DFT results

N,N'-dimethylacetamidine adsorbed on hydroxylated α-Al2O3(0001), with 15.3 bridging OH per nm², associative (non-dissociative) adsorption at 0.73 nm⁻² by r2SCAN+rVV10 => shortest N-H···O hydrogen bond length, from adsorbate H to acceptor O 1.81 Å, largest adsorption-induced change in N-H bond length 0.027 Å, largest adsorption-induced change in C-N bond length -0.015 Å, largest adsorption-induced change in C-H bond length 0.010 Å
O1 Zr3 (P6322, hexagonal), r²SCAN geometry by LAK => average carrier speed at the Fermi level 2.76 ×10⁵ m/s
reaction Mo(N(CH3)2)3N* + H* → Mo(N(CH3)2)2N* + HN(CH3)2* on Mo/N-terminated β-Mo2N(001) by RPBE//rev-vdW-DF2 => activation energy relative to the separately adsorbed reactants 1.43 eV
SiH4 on the bare ruthenium (0001) surface, coverage 0.99 per nm², reacted: split into SiH (on Ru) and 3 × H (on Ru), 3 Si-H bonds opened by r2SCAN+rVV10 => d_min(Si_ads-Ru_surf) 2.35 Å, d_min(H_ads-Ru_surf) 1.67 Å
TiN(111) with a complete O monolayer at the would-be N positions and 1/3 ML of H bound to O, C atom (bonded to 3 H and N; one of 2 alike) of intact adsorbed HNMe2, adsorbed at an areal density of 1.08/nm² by r2SCAN on r2SCAN+rVV10 geometries (remark: an idealized termination; at best metastable, as a reacted form is lower) => Bader atomic charge q(C) in the electronic ground state 0.28 e
Cl on the Al site at the coincidence interface between RhAl(110) and O-terminated α-quartz SiO2(0001), area per solute 1.25 nm², supercell with 10:6 surface cells, rotation angle 0°, in-plane strains in SiO2 of 0.9% and -1.1% by PBEsol (remark: not checked against measurements; an idealized interface, with no sites tried inside the SiO2; the partner has distorted; a lower structure may exist; a lower, rearranged form isn't counted; the solute relaxes over 1 Å off that site) => minimum segregation energy over all sites, relative to a substitutional site in bulk RhAl (negative if bound) -2.27 eV
a free-standing (211) film of 5 cation layers cut from antipolar orthorhombic (Pbca) ZrO2, indexed on a 10.1 × 5.3 × 5.1 Å cell, bare by PBEsol on r2SCAN+rVV10 geometries (remark: not checked against measurements) => surface energy (mean of both faces) 1.19 J/m^2, total energy relative to the bulk m-phase (P21/c) 380.0 meV per cation, ΔE_bulk of the parent phase relative to the m-phase (P21/c) 41.0 meV per cation, absolute electrostatic potential energy difference between the vacuum regions on either side of the slab 0.00 eV
P-doped 3C-SiC (F-43m) with 6.25% of the C sites substituted (3.0×10²¹ cm⁻³), neutral dopants arranged periodically, fixed undoped r2SCAN cell, without spin-orbit interaction by HSE06 on r2SCAN geometries (remark: this method missed its lab check; the Fermi level is uncertain) => Fermi energy referenced to the VBM 2.856 eV
methylated amorphous SiO2 with 2.8 × 10¹⁴ Si-CH3/cm² and 1.4 × 10¹⁴ OH/cm² (SiOCH model), reaction O-H* + Ru(EtCp)2 → O-Ru(EtCp)* + EtCpH (Ru(EtCp)2 = bis(ethylcyclopentadienyl)ruthenium) at a full inhibitor layer of pivalic acid (bound by tBuCOOH + OH* → C5H9O2* + H2O; 0.7 per nm²), A = 1.45 nm², P = 10 Pa by transition-state theory on rev-vdW-DF2//r2SCAN+rVV10 (remark: not checked against measurements; one patch of a glass that a learned potential made; the slab may have a lower form; with estimated vibrations) => log10 of the net turnover frequency in s⁻¹ at 150 °C, neglecting competing reactions -23.6, log10 of the net turnover frequency in s⁻¹ at 250 °C, neglecting competing reactions -18.5, log10 of the net turnover frequency in s⁻¹ at 350 °C, neglecting competing reactions -15.4
monoclinic HfO2 (P21/c), Au on Hf's site, net spin 1 μB at charge +2 and 0 μB at charge +1 by HISS => ΔQ in the one-dimensional configuration coordinate diagram (+2/+1) 3.25 amu^½ Å, largest single-atom relaxation between charge states +2 and +1 0.14 Å
a-InGaO (In:Ga = 1:5), O atom (bonded to 1 In and 2 Ga; 3.55 Å from the defect) at interstitial H (charge -1; as H on metal; nearest metals Ga at 1.7 Å, In at 2.3 Å, Ga at 2.5 Å, In at 2.8 Å and In at 3.1 Å) by LAK on r2SCAN geometries (remark: such values missed their lab check; a learned potential made the glass; usually not the lowest form at this charge) => ¹⁷O quadrupolar coupling constant C_Q 4.74 MHz
hexagonal La2O3(0001) hydroxylated to 10.0 OH/nm², reaction OH* + MeSO3H → O3SMe* + H2O (surface group's replacement), A = 1.20 nm² per surface cell by RPBE//r2SCAN+rVV10 (remark: not checked against measurements; no saddle was found; the product isn't quite the equation's) => max(E_j − E_i) over all states i and later states j of the reaction path, including the desorbed state 0.10 eV
near-interface H-decorated C_Si defect in the polar-face SiO2/4H-SiC stack, depth 0.8 Å in the 4H-SiC, SiO2 on Si-face (0001), interface 1 by HSE06 (remark: one site in one model) => spin-only total magnetic moment of the supercell, charge state -1 0.00 μB
gaseous W(CO)3(NH3), name: amminetricarbonyltungsten by ωB97M-V//ωB97X-D3(BJ) => contribution of tungsten 5d atomic orbitals to the molecular orbital that loses an electron on vertical ionization 65 %, contribution of oxygen 2p atomic orbitals to the molecular orbital that loses an electron on vertical ionization 21 %, contribution of carbon 2p atomic orbitals to the molecular orbital that loses an electron on vertical ionization 11 %, r_rms of the orbital vacated on vertical ionisation 1.8 Å
a-GaZnO (Ga:Zn = 2:1), Ga atom (bonded to 4 O; 3.39 Å from the defect) at an O vacancy (charge 0; the missing O was bonded to 3 Ga; nearest metals Ga at 1.6 Å, Ga at 1.7 Å, Ga at 2.4 Å, Ga at 2.8 Å and Zn at 3.1 Å) by r2SCAN (remark: such values missed their lab check; a learned potential made the glass; includes a lasting rearrangement of the glass) => NQCC C_Q for Ga-71 16.5 MHz, electric-field-gradient (EFG) asymmetry η 0.39
the gas-phase reaction TaF4(OiPr) → TaF4 + OiPr by PBE0-D3(BJ) => Ta-O bond distance to the departing ligand in the reactant complex 1.812 Å, sum of Wiberg-Mayer bond orders to the leaving ligand 1.19, relaxed force constant of the cleaved bond, before cleavage 515 N/m, Bader fragment charge of the leaving ligand before dissociation -0.48 e, D_e to unrelaxed fragments 525 kJ mol⁻¹